Computed values

Within rev-vdW-DF2, the reaction SiH3F* → SiH2F* + H* on Co/Si-terminated CoSi(100) (remark: this method missed its lab check; it probably has a faster way to split) is found to have a barrier height from the adsorbed reactant to the transition state of 0.16 eV and an ETS − E(gas-phase reactant) of -1.00 eV.

The As vacancy adjacent to the Ga vacancy in ZB gallium arsenide (charge -1, spin 1/2, about Cs symmetry, nucleus: Ga with 3 As at 2.40 to 2.41 Å, 4.24 Å from the atom with the most spin, mean of 2 alike) was studied in PBEsol on HSE06 geometries (remark: this charge is never the stable one), where its spin density integrated over the atom's Voronoi cell equals 0.100 electrons.

H in an interstitial position adjacent to H in an interstitial position in α-alumina (spin-1/2 center with charge -1 and roughly C1 symmetry) was studied in r2SCAN on HSE06 geometries (remark: this charge is never the stable one), where its sum of Al atomic spin populations equals 0.01 electrons, its sum of H atomic spin populations equals 0.65 electrons and its sum of O atomic spin populations equals 0.34 electrons.

Within HSE06 on r2SCAN geometries, an In atom (bonded to 6 O at 2.10 to 2.39 Å) in amorphous In-Ga-Zn oxide (In:Ga:Zn = 4:2:3) (defect-free, quenched sample 1) (remark: such values missed their lab check, which had only other elements; a learned potential made the glass) is found to have a C_Q(¹¹⁵In) of -238 MHz.

Within r²SCAN, a Ga atom (neighbours O at 1.76, 1.77 and 1.80 Å; nearest metal Ga at 3.07 Å; 2.54 Å from the defect) at an O vacancy (charge +2; the missing O was bonded to 1 In, 1 Ga and 1 Zn; nearest metals Zn at 1.9 Å, In at 2.2 Å, Ga at 2.5 Å, Ga at 3.2 Å and Ga at 3.3 Å) in amorphous InGaZnO4 of low density (4.75 g/cm³) (remark: not checked against measurements; a learned potential made the glass; without the cell's charged background, about 0.2 eV higher per unit of positive charge; with the core hole its sign may differ) is found to have a Ga 1s XPS binding energy shift (initial-state approximation) referenced to the mean of all Ga sites in the defect-free film of 0.93 eV and a Ga 1s binding energy shift without final-state effects, relative to the same atom in the absence of the defect of 1.49 eV.

Within B2GP-PLYP-D3(BJ)//ωB97X-D3(BJ), the EI fragmentation GaCl + e⁻ → Cl⁺ + Ga + 2e⁻ in the gas phase (remark: not checked against measurements) is found to have a thermochemical threshold at 0 K of 17.63 eV.

A Cl substitutional on O in bixbyite indium oxide in #206 (q = +1, defect density 1×10²⁰ cm⁻³, RTA at 300 K, without phonon-carrier scattering) was studied in r2SCAN + T-matrix and Boltzmann transport (remark: this method missed its lab check on dopants that give free carriers; the defect's scattering is probably a little low), where its phonon frequency f_50 at 50% of the accumulated κph equals 1.4 THz and its phonon MFP at 50% thermal conductivity accumulation equals 120 nm.

Within r2SCAN+rVV10, a free-standing (011) film of 5 cation layers cut from polar orthorhombic (Pmn21) HfO2 (indexed on a 3.4 × 5.1 × 3.8 Å cell, at +1.5% biaxial strain, bare) (remark: not checked against measurements) is found to have an in-plane normal stress of the equally strained bulk along the 6.91 Å lattice vector (positive in tension) of 3.60 GPa, a yy component of the bulk stress tensor at equal strain (x along the 6.91 Å cell vector, z along the film normal, positive for tension) of 5.55 GPa and an absolute value of the bulk shear stress τxy at the film's strain (x along the 6.91 Å lattice vector, z along the film normal) of 0.00 GPa.

Within scalar-relativistic Hartree-Fock, a pair of neutral N and Ta atoms in vacuum (most stable electronic state found within the spin-unrestricted approach) (remark: unlike r2SCAN's) is found to have an excess of α over β electrons at an interatomic distance of 0.45 Å of 2, an excess of α over β electrons at an interatomic distance of 0.9 Å of 4, an excess of α over β electrons at an interatomic distance of 1.3 Å of 2, an excess of α over β electrons at an interatomic distance of 1.4 Å of 2 and an excess of α over β electrons at an interatomic distance of 1.5 Å of 2.

gaseous ZrF4(AsH3)⁺ (doublet, in loosely held pieces, cation of: (arsine)tetrafluorozirconium) was studied in ωB97X-D3(BJ), where its ZPE correction equals 0.873 eV.

an extra Ni atom in organosilicate glass (SiCOH) with two methyl groups to three Si (charge 0, mean over cells' lowest sites) was studied in r²SCAN (remark: the glass is a bond-switching model), where its QTAIM charge of Ni equals 0.20 e and its total spin magnetic moment equals 0 Bohr magnetons.

Within CCSD(T) with measured sublimation enthalpies and rev-vdW-DF2's formation energy of the solid, the reaction 2 RhH(PF3)4(g) + 9 Al(CH3)3(g) + 7/2 H2(g) → Rh2Al9(s) + 8 PF3(g) + 18 CH3(g) + 9 CH4(g) is found to have a ΔrH(298 K) of 23.45 eV.

Within HSE06 ΔSCF on r2SCAN geometries, a substitutional In dopant adjacent to a substitutional N dopant in diamond cubic silicon in #227 (charge 0, atom: Si with 1 N at 1.91 Å and 3 Si at 2.38 to 2.43 Å, 1.9 Å from the defect) (remark: such values missed their lab check; one k-point can split like atoms by about 0.3 eV; the frozen core may make Si's shifts 10 to 20% too large) is found to have a Si 2p core-level shift relative to the perfect crystal of 1.17 eV.

half-Heusler AuMgSn ((111) surface orientation, in-plane transport direction orthogonal to [10-1], no grain boundaries, purely diffuse surface scattering) was studied in r2SCAN + a Boltzmann size-effect model (remark: not checked against measurements; its bulk resistivity comes from a calculation that missed its lab check), where its ρ(295 K) of a square wire, w = h = 5 nm equals 30.7 μΩ cm, its ρ(295 K) of a square wire, w = h = 10 nm equals 18.9 μΩ cm and its ρ(295 K) of a square wire, w = h = 20 nm equals 12.9 μΩ cm.

Within CCSD(T)//ωB97X-D3(BJ), dissociative ionization of gaseous Cr(OH) to Cr + OH⁺ + 2 e⁻ by electron impact (remark: not checked against measurements) is found to have a thermochemical threshold at 0 K of 16.69 eV.

thermal AB-cycle ALD of IrAl (A = IrH(PF3)4, B = AlH(CH3)2) on Al/Ir-terminated IrAl(110) (doses: 10 Pa for 2 s then 100 Pa for 10 s, with 5 s purges) was studied in a mean-field microkinetic model on r2SCAN+rVV10//rev-vdW-DF2 (worse than guessing on published processes) (remark: this model missed its lab check; growth from the precursor alone may be false; saturation is unsure, as dense layers rebuild the surface; no growth of IrAl, with solid C favoured; that may be false, as this functional puts deposition too far uphill; not yet steady), where its net number of Al atoms deposited per unit area per cycle at 300 °C equals 0.012 atoms/nm² and its net number of Ir atoms deposited per unit area per cycle at 300 °C equals 0.00 atoms/nm².